Calculated properties

Q: What does transition-state theory on r2SCAN+rVV10 give for the reaction Ru(PhEt)(Et-chd) → Ru(PhEt)* + Et-chd (with further changes of bonds; Ru(PhEt)(Et-chd) = (1-ethyl-1,4-cyclohexadiene)(ethylbenzene)ruthenium) on amorphous SiO2 surface bearing 4.1 OH groups per nm² (surface cell area 1.45 nm², p = 10 Pa) (remark: this method missed its lab check on sticking probabilities; a higher saddle may lie on the way; a lower path may exist; one patch of a glass that a learned potential made; other bonds change too; the adsorbed and transition states count from slightly different forms of the surface; the adsorbed product is no minimum; the products lie above the transition state; the slab has a lower form)?
A: The log10 of the net rate per site in s⁻¹ at 150 °C, ignoring competing reactions is -5.6, the log10 of the net rate per site in s⁻¹ at 250 °C, ignoring competing reactions is -4.9, the log10 of the net rate per site in s⁻¹ at 350 °C, ignoring competing reactions is -4.4 and the log10 of the net rate per site in s⁻¹ at 450 °C, ignoring competing reactions is -4.1.

Q: What does transition-state theory on HSE06-D3(BJ)//r2SCAN+rVV10 give for the reaction O-H* + Hf(NMe2)4 → O-Hf(NMe2)3* + HNMe2 (Hf(NMe2)4 = tetrakis(dimethylamido)hafnium) at a full inhibitor layer of butanethiol (bound by BuSH + OH* → C4H9S* + H2O; 3.3 per nm²), less one molecule per cell, on amorphous HfO2 surface bearing 6.7 OH groups per nm² (surface cell area 1.19 nm², p = 10 Pa) (remark: not checked against measurements; an unconfirmed saddle; one patch of a glass that a learned potential made; the separated products may be too high; with estimated vibrations)?
A: The log10 of the net rate per site in s⁻¹ at 150 °C, ignoring competing reactions is 4.1, the log10 of the net rate per site in s⁻¹ at 250 °C, ignoring competing reactions is 3.9 and the log10 of the net rate per site in s⁻¹ at 350 °C, ignoring competing reactions is 2.7.

Q: What does transition-state theory on optB88-vdW//r2SCAN+rVV10 give for the reaction CH3O3S* + H2 → MeSO3H + H* at a full inhibitor layer of methanesulfonic acid (bound by MeSO3H → CH3SO3* + ½ H2; 5.7 per nm²) on pristine Ru(0001) (surface cell area 1.57 nm², p = 10 Pa) (remark: r2SCAN+rVV10 missed its lab check on layers' densities and losses; a higher saddle may lie on the way; the loss may only thin the layer; the reference surface relaxed to a lower form)?
A: The log10 of the net rate per site in s⁻¹ at 150 °C, ignoring competing reactions is -13.8, the log10 of the net rate per site in s⁻¹ at 250 °C, ignoring competing reactions is -9.4, the log10 of the net rate per site in s⁻¹ at 350 °C, ignoring competing reactions is -6.5 and the log10 of the net rate per site in s⁻¹ at 450 °C, ignoring competing reactions is -4.4.

Q: What does transition-state theory on rev-vdW-DF2//r2SCAN+rVV10 give for the reaction ZrCl4 → ZrCl3* + Cl* on amorphous Si3N4 with surface densities of 4.3 NH2 and 4.3 NH per nm² (surface cell area 1.16 nm², p = 10 Pa) (remark: this method missed its lab check on sticking probabilities; its edge-sharing tetrahedra may be unusually reactive; one patch of a glass that a learned potential made; other bonds change too; the product can fall back, so it assumes a further step that takes 1 s; the slab has a lower form; with estimated vibrations)?
A: The log10 of the net rate per site in s⁻¹ at 150 °C, ignoring competing reactions is -2.8, the log10 of the net rate per site in s⁻¹ at 250 °C, ignoring competing reactions is -0.7, the log10 of the net rate per site in s⁻¹ at 350 °C, ignoring competing reactions is -0.8 and the log10 of the net rate per site in s⁻¹ at 450 °C, ignoring competing reactions is -2.1.

Task: estimate the transition-state theory on optB88-vdW//r2SCAN+rVV10 result for the reaction HfCp(NMe2)3 → C11H22HfN3* + H* (by C-H scission; HfCp(NMe2)3 = (cyclopentadienyl)tris(dimethylamido)hafnium) at a full inhibitor layer of butylphosphonic acid (bound by BuPO3H2 → PC4H10O3* + ½ H2; 5.4 per nm²) on pristine Cu(111) (surface cell area 1.48 nm², p = 10 Pa) (remark: not checked against measurements; a surface atom is drawn up, over an unknown barrier; from a constrained structure, not a true saddle; the final products' energy is unknown; the inhibitors move aside, over an unknown barrier; with estimated vibrations).
Answer: log10 of the net rate per site in s⁻¹ at 150 °C, ignoring competing reactions -36.8, log10 of the net rate per site in s⁻¹ at 250 °C, ignoring competing reactions -30.3 and log10 of the net rate per site in s⁻¹ at 350 °C, ignoring competing reactions -25.8

Task: estimate the transition-state theory on rev-vdW-DF2//r2SCAN+rVV10 result for the reaction Ru(C6H6)(chd) → Ru(C6H6)* + chd (Ru(C6H6)(chd) = (benzene)(1,3-cyclohexadiene)ruthenium) on native copper oxide modeled as Cu2O(100) with 5.6 bridging OH nm⁻² (surface cell area 1.43 nm², p = 10 Pa) (remark: this method missed its lab check on sticking probabilities; a lower path may exist; from a constrained structure, not a true saddle; with estimated vibrations).
Answer: log10 of the net rate per site in s⁻¹ at 150 °C, ignoring competing reactions -26.7, log10 of the net rate per site in s⁻¹ at 250 °C, ignoring competing reactions -22.0, log10 of the net rate per site in s⁻¹ at 350 °C, ignoring competing reactions -18.7 and log10 of the net rate per site in s⁻¹ at 450 °C, ignoring competing reactions -16.4

Task: estimate the transition-state theory on r2SCAN+rVV10 result for the reaction O-H* + MoO2Cl2 → O-MoO2Cl* + HCl at a full inhibitor layer of acetic acid (bound by AcOH + OH* → C2H3O2* + H2O; 3.4 per nm²), less one molecule per cell, on amorphous WO3 with 4.1 OH per nm² (a model of tungsten's native oxide) (1.46 nm² cell, gas at 10 Pa) (remark: not checked against measurements; a structure isn't fully relaxed; one patch of a glass that a learned potential made; with estimated vibrations).
Answer: log10 of the net rate per site in s⁻¹ at 250 °C, ignoring competing reactions -0.5, log10 of the net rate per site in s⁻¹ at 400 °C, ignoring competing reactions -0.5 and log10 of the net rate per site in s⁻¹ at 550 °C, ignoring competing reactions -0.4

Task: estimate the transition-state theory on r2SCAN+rVV10 result for the reaction [C4H9S]* + MoOF4 → F* + [C4H9S]MoOF3* at a full inhibitor layer of butanethiol (bound by BuSH → C4H9S* + ½ H2; 5.9 per nm²), less one molecule per cell, on pristine Mo(110) (surface cell area 1.54 nm², p = 10 Pa) (remark: not checked against measurements; a structure isn't fully relaxed; from a constrained structure, not a true saddle; the adsorbed precursor is ionized, so this holds only at about one per cell; the top may be a constrained point on the way into the layer; with estimated vibrations).
Answer: log10 of the net rate per site in s⁻¹ at 250 °C, ignoring competing reactions 4.2, log10 of the net rate per site in s⁻¹ at 400 °C, ignoring competing reactions 4.2 and log10 of the net rate per site in s⁻¹ at 550 °C, ignoring competing reactions 4.1

Task: estimate the transition-state theory on optB88-vdW//r2SCAN+rVV10 result for the reaction [C6H6N]* + MoCl5 → Cl* + [C6H6N]MoCl4* at a full inhibitor layer of aniline (bound by aniline + OH* → C6H6N* + H2O; 3.9 per nm²) on amorphous Ta2O5 with 4.7 OH per nm² (1.27 nm² cell, gas at 10 Pa) (remark: not checked against measurements; from a constrained structure, not a true saddle; in the adsorbed product the ligand only bridges to the surface; its electronic state is in doubt; one patch of a glass that a learned potential made; the adsorbed precursor is ionized, so this holds only at about one per cell; the product can fall back, so it assumes a further step that takes 1 s; the slab has a lower form; the top may be a constrained point on the way into the layer; with estimated vibrations).
Answer: log10 of the net rate per site in s⁻¹ at 250 °C, ignoring competing reactions -8.7, log10 of the net rate per site in s⁻¹ at 400 °C, ignoring competing reactions -9.7 and log10 of the net rate per site in s⁻¹ at 550 °C, ignoring competing reactions -10.3

Q: What does transition-state theory on HSE06-D3(BJ)//r2SCAN+rVV10 give for the reaction Si-H* + TiBr4 → Si-Br* + TiHBr3 on H-passivated Si(100)-2×1 with each dimer atom bonded to one H (surface cell area 1.18 nm², p = 10 Pa) (remark: r2SCAN+rVV10 missed its lab check on sticking probabilities)?
A: The log10 of the net rate per site in s⁻¹ at 150 °C, ignoring competing reactions is -4.9, the log10 of the net rate per site in s⁻¹ at 250 °C, ignoring competing reactions is -4.0, the log10 of the net rate per site in s⁻¹ at 350 °C, ignoring competing reactions is -3.5 and the log10 of the net rate per site in s⁻¹ at 450 °C, ignoring competing reactions is -3.0.

Q: What does transition-state theory on HSE06-D3(BJ)//r2SCAN+rVV10 give for the reaction MoOF4 → MoOF3* + F* on OH-terminated wz-CoO(0001), 5.7 bridge-bonded OH per nm², a model for cobalt's native oxide (surface cell area 1.40 nm², p = 10 Pa) (remark: r2SCAN+rVV10 missed its lab check on sticking probabilities; a higher saddle may lie on the way; includes a rearrangement of the surface; other bonds change too; the product can fall back, so it assumes a further step that takes 1 s)?
A: The log10 of the net rate per site in s⁻¹ at 150 °C, ignoring competing reactions is -3.7, the log10 of the net rate per site in s⁻¹ at 250 °C, ignoring competing reactions is -2.9, the log10 of the net rate per site in s⁻¹ at 350 °C, ignoring competing reactions is -2.3 and the log10 of the net rate per site in s⁻¹ at 450 °C, ignoring competing reactions is -1.9.

Task: estimate the transition-state theory on r2SCAN+rVV10 result for the reaction Ta(NMe2)5 → Ta(NMe2)4* + NMe2* (Ta(NMe2)5 = pentakis(dimethylamido)tantalum) at a full inhibitor layer of acetic acid (bound by AcOH → C2H3O2* + ½ H2; 7.4 per nm²), less one molecule per cell, on pristine W(110) (surface cell area 1.48 nm², p = 10 Pa) (remark: not checked against measurements; from a constrained structure, not a true saddle; the final products' energy is unknown; the inhibitors move aside, over an unknown barrier; with estimated vibrations).
Answer: log10 of the net rate per site in s⁻¹ at 150 °C, ignoring competing reactions -80.0, log10 of the net rate per site in s⁻¹ at 250 °C, ignoring competing reactions -65.9 and log10 of the net rate per site in s⁻¹ at 350 °C, ignoring competing reactions -56.3

Q: What does transition-state theory on ωB97M-V//r2SCAN+rVV10 give for the reaction FC6H4NH2* → FC6H4NH2 at a full inhibitor layer of FC6H4NH2 (bound by FC6H4NH2 + OH* → C6H5NF* + H2O; 3.6 per nm²) on amorphous Al2O3 with 7.2 OH per nm² (1.11 nm² cell) (remark: r2SCAN+rVV10 missed its lab check on layers' densities and losses; no saddle was found; one patch of a glass that a learned potential made; the loss may only thin the layer; the slab has a lower form; with estimated vibrations)?
A: The log10 of the net rate per site in s⁻¹ at 150 °C, ignoring competing reactions is 1.1, the log10 of the net rate per site in s⁻¹ at 250 °C, ignoring competing reactions is 4.5, the log10 of the net rate per site in s⁻¹ at 350 °C, ignoring competing reactions is 6.8 and the log10 of the net rate per site in s⁻¹ at 450 °C, ignoring competing reactions is 8.4.

Task: estimate the transition-state theory on optB88-vdW//r2SCAN+rVV10 result for the reaction C4H9S* + H2O → BuSH + OH* at a full inhibitor layer of butanethiol (bound by BuSH + OH* → C4H9S* + H2O; 2.7 per nm²) on amorphous TiO2 surface bearing 4.1 OH groups per nm² (surface cell area 1.46 nm², p = 10 Pa) (remark: r2SCAN+rVV10 missed its lab check on layers' densities and losses; one patch of a glass that a learned potential made; the loss may only thin the layer).
Answer: log10 of the net rate per site in s⁻¹ at 150 °C, ignoring competing reactions 3.1, log10 of the net rate per site in s⁻¹ at 250 °C, ignoring competing reactions 2.9, log10 of the net rate per site in s⁻¹ at 350 °C, ignoring competing reactions 2.7 and log10 of the net rate per site in s⁻¹ at 450 °C, ignoring competing reactions 2.5

Task: estimate the transition-state theory on optB88-vdW//r2SCAN+rVV10 result for the reaction O-H* + MoO2Cl2 → O-MoOCl2(OH)* on (0001) face of 4H-SiC with a single OH on every outermost silicon (surface cell area 0.98 nm², p = 10 Pa) (remark: r2SCAN+rVV10 missed its lab check on sticking probabilities; a higher saddle may lie on the way; a lower path may exist; an unconfirmed saddle; on the hexagonally stacked one of this polytype's two terraces; the product can fall back, so it assumes a further step that takes 1 s; with estimated vibrations).
Answer: log10 of the net rate per site in s⁻¹ at 150 °C, ignoring competing reactions -14.4, log10 of the net rate per site in s⁻¹ at 250 °C, ignoring competing reactions -13.2, log10 of the net rate per site in s⁻¹ at 350 °C, ignoring competing reactions -13.5 and log10 of the net rate per site in s⁻¹ at 450 °C, ignoring competing reactions -13.8

Task: estimate the transition-state theory on optB88-vdW//r2SCAN+rVV10 result for the reaction Mo(PhEt)2 → Mo(PhEt)* + PhEt* (Mo(PhEt)2 = bis(ethylbenzene)molybdenum) at a full inhibitor layer of pyridine (bound by pyridine → C5H4N* + ½ H2; 4.5 per nm²) on bare TiN(100) (1.78 nm² cell, gas at 10 Pa) (remark: not checked against measurements; a structure isn't fully relaxed; from a constrained structure, not a true saddle; its electronic state is in doubt; the final products' energy is unknown; with estimated vibrations).
Answer: log10 of the net rate per site in s⁻¹ at 150 °C, ignoring competing reactions -93.7, log10 of the net rate per site in s⁻¹ at 250 °C, ignoring competing reactions -76.2 and log10 of the net rate per site in s⁻¹ at 350 °C, ignoring competing reactions -64.2